r2SCAN molecular dynamics gives one impact of a neutral 15 eV Ar atom on Cl/Si(100) at a coverage of 10.2 atoms/nm² (starting from the clean p(2×2) buckled-dimer surface) (straight down the normal, aimed 1.55 Å off the Cl atom sitting 0.7 Å below the top and 1.81 Å off the Cl atom sitting 1.9 Å below the top, slab at 0 K, depth measured downward from the host's highest atom, negative above) (remark: one trajectory, not a mean) a depth of the impinging particle after 43.7 fs of simulation time of 0.45 Å, a depth of the impinging particle after 55.7 fs of simulation time of 0.93 Å, a depth of the impinging particle after 138.7 fs of simulation time of 2.82 Å, a depth of the impinging particle after 297.7 fs of simulation time of 2.03 Å, a depth of the impinging particle after 423.7 fs of simulation time of 0.43 Å and a depth of the impinging particle after 555.7 fs of simulation time of -1.90 Å.